DFT results

crystal & symmetry & case & method & remark & result \\
\hline
surface reaction Cu(acac)2(ads) → Cu(acac)(ads) + acac(ads) on Cu(111) & - & acac: acetylacetonate & RPBE//rev-vdW-DF2 & the top lies below the separated reactants or products & transition-state energy referenced to the vapor-phase reactant 0.75 eV \\
otherwise H-terminated Si(001)-(2×1) & - & reaction Cl* + H* → HCl(g) (recombinative desorption; both atoms leave one Ge atom) with both atoms from the first of two neighbouring top atoms that aren't dimerised (GeH-Cl and GeH-H), 2.36 nm² cell & RPBE//r²SCAN+rVV10 & r2SCAN+rVV10 missed its lab check on barriers & Ea 1.61 eV; reverse activation barrier measured from the adsorbed final state 0.75 eV \\
amorphous phase of InGaZnO4 (270 K/ps quench) & - & O atom (bonded to 1 In, 1 Ga and 2 Zn; 2.36 Å from the defect) at interstitial H (charge +1; as a hydroxyl; nearest metals Ga at 2.4 Å, Zn at 2.5 Å, Zn at 2.6 Å, In at 2.9 Å and Zn at 2.9 Å) & r²SCAN & such values missed their lab check; a learned potential made the glass; includes a lasting rearrangement of the glass & ¹⁷O quadrupolar coupling constant C_Q 3.55 MHz; EFG asymmetry parameter η 0.47 \\
hydroxylated monoclinic HfO2(-111), with 2.3 terminal OH and 2.3 bridging OH per nm² & - & surface Hf atom (bonded to 6 O, and to N of the adsorbate; 1.5 Å below the adsorbate-free surface's top heavy atom) beside intact adsorbed SiH(NMe2)3, coverage 0.76 per nm² & r²SCAN on r²SCAN+rVV10 geometries & - & Bader charge on Hf in the ground state 2.66 e; Bader charge of Hf with the core hole (hole charge included) 2.78 e \\
the Mo vacancy on bcc Mo(321) & - & ideal cut & r²SCAN & not checked against measurements & formation energy relative to the bulk 0.56 eV \\
α-quartz silicon(IV) oxide & #154 & Pt replacing Si, charge +1, spin 1/2, about C2 symmetry, nucleus: O with 2 Si at 1.60 to 1.61 Å, 4.27 Å from the atom with the most spin, mean of 2 alike & HSE & the ground state is unsure & ¹⁷O A-tensor eigenvalue of smallest magnitude -1.25 MHz; intermediate-magnitude principal value of the ¹⁷O hyperfine tensor -1.43 MHz; largest-magnitude principal value of the ¹⁷O hyperfine tensor -10.2 MHz; core-polarization contribution to the ¹⁷O isotropic hyperfine coupling constant 2.27 MHz \\
bond cleavage in gaseous HfOI2⁻ yielding HfI2⁻ and a neutral O atom & - & - & ωB97M-V//ωB97X-D3(BJ) & not checked against measurements & fragmentation energy at 0 K 8.11 eV \\
breakdown of Ti(NH3)F3 already adsorbed on N/Ti-terminated TiN(100) into TiF3* and NH3* & - & - & harmonic transition-state theory on rev-vdW-DF2 & this method missed its lab check on barriers & log10 of the rate constant of the forward reaction in s⁻¹ at 200 °C 4.6; log10 of the rate constant of the forward reaction in s⁻¹ at 300 °C 6.2; log10 of the rate constant of the forward reaction in s⁻¹ at 400 °C 7.3; log₁₀(k_−1/s⁻¹), reverse step, per site with θ = 1 for each reacting adsorbate, T = 300 °C 8.9 \\
clean Ru(0001) surface & - & reaction Ru(cymene)(chd) → C16H21Ru* + H* (by C-H scission; Ru(cymene)(chd) = (1,3-cyclohexadiene)(p-cymene)ruthenium) at a full inhibitor layer of bis(dimethylamino)dimethylsilane (bound by SiMe2(NMe2)2 → SiC6H17N2* + ½ H2; 1.9 per nm²), less one molecule per cell,, 1.57 nm² cell, gas at 10 Pa & transition-state theory on optB88-vdW//r²SCAN+rVV10 & not checked against measurements; a spectator ligand has slipped on or left its metal; from a constrained structure, not a true saddle; the top may be a constrained point on the way into the layer; with estimated vibrations & log10(k_rev/s⁻¹) at 250 °C -2.3 \\
polycrystalline fluorite NiSi2 interconnect line with a 1 nm nonconducting liner & - & trench twice as deep as wide, 295 K, diffuse walls, no grain boundaries & r²SCAN + a Boltzmann-Landauer line model & not checked against measurements; some of the line model's inputs missed their lab checks & R/L (w_trench = 12 nm) 945 Ω/μm \\
the second intermediate in the aqueous cleavage of the Si-N bond of Si(NH2)2F-NHSiH3 (a cluster model of silicon nitride) by water & - & 2 further explicit waters, in pure water, associative path; at this point: adduct & B3LYP-D4/C-PCM & - & Si-N bond distance (bond to the leaving group) 1.736 Å; silicon–oxygen distance in the new bond 1.683 Å; angle between the newly formed bond and the leaving-group bond 120 deg \\
amorphous TiO2 with 4.1 OH per nm² & - & Hf(NO3)4 adsorbed, 1.46 nm² cell, gas at 10 Pa & transition-state theory on optB88-vdW//r²SCAN+rVV10 & not checked against measurements; one patch of a glass that a learned potential made & log₁₀ of the equilibrium fractional surface coverage of the undissociated molecule at 250 °C, reactions excluded -0.7 \\
bare C54-TiSi2(001) & - & MoO2Cl2 adsorbed, 1.57 nm² cell & r²SCAN+rVV10 & the slab has a lower form & shortest oxygen–titanium distance, from the molecule to the surface 1.84 Å; shortest molybdenum–silicon distance, from the molecule to the surface 2.46 Å; shortest chlorine–titanium distance, from the molecule to the surface 2.68 Å; maximum fractional increase in the molecule's Mo-O bond length upon adsorption 16 %; adsorbate net charge from Bader analysis -2.19 e \\
initially clean Pt(111) after adsorption of 15.0 Br atoms per nm² & - & removal of one surface atom as PtBr4(g), 0.80 nm² cell & rev-vdW-DF2//r²SCAN+rVV10 & not checked against measurements; a rebuilt layer, which a real surface needn't reach; an upper bound & minimum removal energy over the sites sampled, any ligands coming from the surface 2.81 eV \\
one Ge dopant at a first-layer Pd lattice site of the Pd(100) slab & - & - & rev-vdW-DF2 & this method missed its lab check on pure metals & formation energy of substitutional Ge on the Pd site (referenced to the elemental solids) -2.05 eV; solute segregation energy (zero at the corresponding site 3.9 Å deep, negative where this site is more stable) -0.33 eV \\
amorphous Ga-Zn oxide (Ga:Zn = 1:2) & - & Ga atom (bonded to 4 O; 3.95 Å from the defect) at interstitial H (charge +1; as a hydroxyl; nearest metals Ga at 2.4 Å, Zn at 2.5 Å, Zn at 2.5 Å, Zn at 2.6 Å and Zn at 2.8 Å) & HSE06 on r²SCAN geometries & such values missed their lab check; a learned potential made the glass; includes a lasting rearrangement of the glass & ⁷¹Ga quadrupole coupling constant (C_Q) 26.2 MHz \\